Computed values

Crystal  Space group  System  Theory  Remark  Volume per atom [Å3/atom]
Ti6C3S2  No. 12  +2% biaxial strain in the (100) plane  MACE-MPA-0 (machine-learned potential)  -  13
FeSn2TaO8  No. 71  -  HSE06  not the ground state  12